[r2SCAN] Sm₂MgGe₂ [P4/mbm, #127]: d_NN(Ge–Ge) = 2.52 Å, shortest Mg–Ge distance = 2.94 Å, shortest Sm–Ge distance = 3.01 Å
[r2SCAN] BiGa₂S₄ [P4/nnc, #126]: elastic tensor component C11 = 55.2 GPa, elastic tensor component C12 = -1.8 GPa, elastic tensor component C13 = 7.4 GPa, elastic tensor component C33 = 98.0 GPa, elastic tensor component C44 = 15.8 GPa, elastic tensor component C66 = 12.0 GPa
[r²SCAN+U] perovskite GdTiO₃: occupation n_2p per O atom = 4.9, VBM-referenced center of mass of the occupied O 2p partial DOS = -4.93 eV
[HSE06] Sr₃Ca₅Mn₄Fe₄O₂₄ [Cm, #8]: maximum absolute local magnetic moment on Fe (atomic-sphere integration) = 3.59 μ_B, maximum absolute local magnetic moment on Mn (atomic-sphere integration) = 2.77 μ_B
[r2SCAN] Ti₂BiN [P6₃/mmc, #194]: density of states at the Fermi level with spin-orbit coupling = 0.46 per eV per atom
[r2SCAN] Y₃AgAl₃ [C2/m, #12]: unscreened plasma frequency = 2.47 eV, rms electron group velocity at E_F = 3.07 ×10⁵ m/s, bulk resistivity × electron mean free path = 26.9 ×10⁻¹⁶ Ω m², ħω_p,min = 1.74 eV, maximum plasma energy ħω_p = 3.00 eV, figure of merit ρλ along the optimal transport axis = 19.1 ×10⁻¹⁶ Ω m²
[r2SCAN] Y₃BC₃ [Cmcm, #63]: bulk elastic modulus = 122 GPa
[r²SCAN+U] NiFeIrO₆ [P3̄1c, #163]: Ni-3d N(E_F) per eV per Ni atom = 0.099, Fe-3d N(E_F) per eV per Fe atom = 0.19, Ir-5d N(E_F) per eV per Ir atom = 0.90, O-2p N(E_F) per eV per O atom = 0.33
[r2SCAN] La₃Zn₂Si₂ [C2/m, #12]: occupation n_5d per La atom = 2.4, band center ε_5d − E_F of occupied La states = -1.85 eV, occupation n_4f per La atom = 0.2, band center ε_4f − E_F of occupied La states = -1.32 eV, occupation n_3d per Zn atom = 9.9, band center ε_3d − E_F of occupied Zn states = -7.28 eV
[HSE06] Na₃Sr₃GaP₄ [P6₃mc, #186]: calculated smallest direct gap = 1.41 eV, calculated band gap with SOC = 1.41 eV
[r2SCAN] Ti₃In₅ [P2₁/m, #11]: avg. Bader vol. (Ti) = 14.1 Å^3, avg. Bader vol. (In) = 24.1 Å^3
[r2SCAN] Hg2ZnS3 [P3m1]: r²SCAN energy gap without spin-orbit interaction = 0.38 eV
[r²SCAN+rVV10] La10Bi3Sb3 [P-62m]: bulk resistivity times mean free path along the axis where the product is largest = 53.1 ×10⁻¹⁶ Ω m², degree of spin polarization of the current = 54 %
[r2SCAN] FeAl (iron monoaluminide) [Cm, #8]: Fe-3d N(E_F) per eV per Fe atom = 0.46, Al-3p N(E_F) per eV per Al atom = 0.17
[r2SCAN] Fe5Ir [Cmmm]: unscreened plasma frequency = 4.77 eV, rms electron group velocity at E_F = 4.77 ×10⁵ m/s, bulk resistivity × electron mean free path = 13.0 ×10⁻¹⁶ Ω m², ħω_p,min = 3.92 eV, maximum plasma energy ħω_p = 5.14 eV, figure of merit ρλ along the optimal transport axis = 11.3 ×10⁻¹⁶ Ω m²
[r2SCAN] ZrRh₂IrB [P4/mmm, #123] (remark: metallic, and in good metals electrons carry most of the heat): bulk modulus divided by modulus of rigidity = 2.29, longitudinal wave velocity = 5.76 km/s, S-wave velocity V_S = 3.03 km/s, Debye sound velocity v_D = 3.38 km/s, characteristic Debye temperature Θ = 418 K, minimum lattice thermal conductivity κ_min = 1.1 W/mK